With MS-PBEl, we obtain for La6CoRhC8 [P-1] a formation energy of -0.30 eV/atom.